compound	method	d$_{TS}$(C-H), breaking bond [Å]	magnitude of the imaginary frequency at the transition state in the rigid-slab approximation [cm^-1]	net Bader charge of the adsorbate at the transition state [e]	ZPVE correction to the forward barrier height [eV]
cyclo[C(CH$_{2}$CH$_{3}$)CH$_{2}$CH$_{2}$CH$_{2}$CH$_{2}$CH]* + * → cyclo[C(CH$_{2}$CH$_{3}$)CH$_{2}$CH$_{2}$CH$_{2}$CHCH]* + H* over Ru(10-15)	rev-vdW-DF2	1.44	736	-0.25	-0.10